Calculations on Si hopping along Si⁰-Si²⁺-O at a thick Si(001)/SiO2 interface, model A (entry 18: Si-Si 2.41 Å, Si-O-Si 135°) at -3.0% strain with HSE06 (CP2K, on relaxed structures, arrangements: 3, force limit: 0.02) yield a reaction energy ΔE for the diffusion step of 0.250 eV.